DFT results

With v2-sregTM, we obtain for Ni$_2$Y$_2$Te in P$\bar{6}$m2 (under biaxial strain of -1% in the (0001) plane) a density of states N(E) averaged over approximately E$_F$ ± 0.2 eV of 1.145 states/eV per atom.
With DFT-PBEsol, we obtain for PbSnAu$_4$Sb$_4$ in C2/m a density of states N(E) averaged over approximately E$_F$ ± 0.4 eV of 0.484 states/eV per atom, a maximum zone-centre phonon frequency ω$_{max}$ of the modelled cell of 129.5 cm⁻¹ and an energy of mixing ΔE$_{mix}$ (reference states: Au$_2$SnSb$_2$ and Au$_2$PbSb$_2$, both in space group R$\bar{3}$m) of 1.376 meV atom⁻¹.
Calculations on Mo$_3$Ti in Fm$\bar{3}$m with DFT-PBEsol yield a volume per atom of 15.2 Å3/atom.
Calculations on GaRu$_2$Y$_3$ in P4/mmm with hybrid DFT (HSE06) yield a density of states N(E) averaged over approximately E$_F$ ± 0.2 eV of 0.392 states/eV per atom.
With PET-OMat-S+D3(BJ) (machine-learned potential), we obtain for BeZn4SeTe4 in Imm2 (+1.5% biaxial strain in the (100) plane) a volume per atom of 26.3 Å3/atom.
With r2SCAN+D3(BJ)-ATM, we obtain for BiVZr in I4/mmm a net magnetic moment μ of 0.25 μB per atom.
Calculations on Cd$_3$ZnSTe$_3$ in R3m with B3LYP yield a computed bandgap energy of 1.43 eV.
Calculations on PtRhAs in F$\bar{4}$3m with DFT-PBEsol yield a lowest optical phonon frequency at Γ (imaginary shown as negative) of 165.6 cm⁻¹.